DFT results

SnGe₃Si₈ (space group P3m1, #156), under biaxial strain of +1.2% in the (0001) plane
functional: MACE-MPA-0 (machine-learned potential)
E_strain: 3.227 meV per atom
mean biaxial stress (tension positive): 1.885 GPa